Nb2Se3(10-1)/titanium nickel tin (110) interface by r2SCAN+rVV10 with HSE06 band edges (remark: this method failed a lab check: a barrier's change between two metals on one substrate) => electron barrier -0.05 eV, hole barrier 0.65 eV
a-La0.7Nb0.3O1.8/gallium nitride interface by r2SCAN with hybrid band edges (remark: a learned potential made the glass; this method failed a lab check: barrier for electrons) => electron barrier 1.597 eV
P63/mmc V2AlC(0001) on P4/nmm NdSF(001) by r2SCAN+rVV10 with HSE06 band edges (remark: this method failed a lab check: a barrier's change between two metals on one substrate; 4f levels left out) => electron barrier -0.25 eV, hole barrier 2.30 eV
interface between tantalum disulfide and zinc oxide (000-1) by r2SCAN with HSE06 band edges (remark: this method failed its lab check) => electron barrier 0.71 eV, hole barrier 1.79 eV
interface between Er3Si5 and AlGaSb2(110) by r2SCAN with HSE06 band edges (remark: this method failed a lab check: a barrier's change between two contacts on one III–V crystal; this method failed a lab check: a barrier's change between two nitrides or other such compounds on Si or Ge; 4f levels left out) => electron barrier 0.19 eV, hole barrier 0.66 eV
I4/mmm WSi2(110) on P-4m2 Si3Ge(110) [diamond structure (100)] by r2SCAN+rVV10 with HSE06 band edges (remark: this method failed a lab check: a barrier's change between two metals on one substrate) => electron barrier 0.40 eV, hole barrier 0.43 eV
hexagonal niobium nitride (10-11)/strontium nitride iodide (10-14) interface by r2SCAN+rVV10 with HSE06 band edges (remark: this method failed a lab check: a barrier's change between two metals on one substrate) => electron barrier 0.34 eV, hole barrier 2.46 eV
a-Ga0.7Y0.3O1.5/gallium nitride interface by r2SCAN with hybrid band edges (remark: a learned potential made the glass; this method failed a lab check: barrier for electrons) => electron barrier 0.842 eV
interface between Ru2Si and silicon(110), with segregated Bi by r2SCAN with HSE06 band edges (remark: this method failed its lab check) => electron barrier 0.48 eV, hole barrier 0.63 eV
interface between V2Ga5 and InGaAs2(001) by r2SCAN with HSE06 band edges (remark: this method failed its lab check) => electron barrier -0.03 eV, hole barrier 0.54 eV
germanium dioxide (100) (rutile structure) with a rhodium(001) overlayer by r2SCAN+rVV10 with HSE06 band edges => electron barrier 0.81 eV
interface between titanium monoboride and germanium(110) by r2SCAN with HSE06 band edges (remark: this method failed its lab check) => electron barrier 0.52 eV, hole barrier 0.13 eV
interface between PdSn3 and Ga2AsSb(001) by r2SCAN with HSE06 band edges (remark: this method failed its lab check) => electron barrier 0.20 eV, hole barrier 0.21 eV
vanadium nitride (100)/barium zinc fluoride (010) interface by r2SCAN+rVV10 with HSE06 band edges (remark: this method failed a lab check: a barrier's change between two metals on one substrate) => electron barrier 0.94 eV, hole barrier 6.23 eV
sodium tantalate (001) (orthorhombic perovskite type) with a ruthenium(0001) overlayer by r2SCAN+rVV10 with HSE06 band edges => electron barrier 0.48 eV
yttrium phosphide (100)/AlInP2(001) [zincblende (100)] interface by r2SCAN+rVV10 with HSE06 band edges (remark: this method failed a lab check: a barrier's change between two metals on one substrate) => electron barrier 1.70 eV, hole barrier 0.49 eV